Formula, Symmetry, Case, Theory, Result
SnCa2Se3, #164, -, r²SCAN, me* 0.27 mₑ
La2Sr3O6, #139, -, HISS+SOC, computed band gap 3.67 eV
Ga2Al2Ba, #139, -, PBEsol, phonon-limited basal-plane resistivity at 300 K 22.14 uOhm cm; c-axis electron-phonon resistivity at 300 K 48.00 uOhm cm; λe-ph 0.365; 300 K electron mean free path 9.259 nm
Al4SbAsBi2, #82, -, WC, computed band gap 0.48 eV
AlPtTa, #107, -, r²SCAN, basal-plane ρλ 17.47 10⁻¹⁶ Ω m²; ρ0λ along c 30.27 10⁻¹⁶ Ω m²
ZnAgYLa, #99, -, LDA, computed band gap 0.00 eV
GeH3Cl, #36, at 6 GPa, rev-vdW-DF2, lowest zone-center optical phonon frequency (negative if imaginary) 66.99 1/cm
Sc3Sb2, R-3m, -, HISS, computed band gap 0.00 eV